Simulation summary

* (0001) surface of β-Si$_{3}$N$_{4}$ bearing 6.0 NH$_{2}$ and 6.0 NH per square nanometer, band of the Si-N stretch of NH2 bonded to Si (mixed with the motion of the slab's own bonds; one mode per cell) at the reacting site after the step N-H* + SiMe2(NMe2)2 → N-SiMe(NMe2)2* + CH4, 1.5 nm² cell: PBEsol (remark: not checked against measurements; the product may have lower forms) infrared intensity per cell for polarization perpendicular to the surface 7.0 km/mol
* non-crystalline InGaZnO$_{4}$, O atom (bonded to 1 In and 3 Zn; 3.22 Å from the defect) at interstitial H (charge +1; as a hydroxyl; nearest metals Ga at 2.5 Å, Zn at 2.5 Å, Zn at 2.7 Å, Ga at 2.7 Å and Ga at 2.8 Å): LAK on r²SCAN geometries (remark: such values missed their lab check; a learned potential made the glass; includes a lasting rearrangement of the glass) ¹⁷O C_Q -2.57 MHz
* CH$_{3}$O adlayer on the Sc/Si-terminated ScSi(010) surface (c < a < b), 1.16 nm² cell: RPBE//rev-vdW-DF2 (remark: not checked against measurements; the program warned about an electronic state) adsorbate formation energy, averaged over all adsorbates at 4.3/nm², with respect to CH$_{4}$(g), H$_{2}$O(g) and H$_{2}$(g) -0.10 eV, adsorbate formation energy, averaged over all adsorbates at 6.0/nm², with respect to CH$_{4}$(g), H$_{2}$O(g) and H$_{2}$(g) -0.04 eV, adsorbate formation energy, averaged over all adsorbates at 6.9/nm², with respect to CH$_{4}$(g), H$_{2}$O(g) and H$_{2}$(g) 0.06 eV
* bare (100) face of TiN, C atom (bonded to 2 H, C and Al; one of 2 alike) of intact adsorbed AlEt3, coverage 0.86 per nm²: r²SCAN on r²SCAN+rVV10 geometries (remark: the hole is probably overscreened in this small cell) Bader charge on C in the core-hole state, including the charge of the hole -1.31 e, change in adsorbate Bader electron population from the ground state to the core-hole state (overestimates electron transfer) 0.38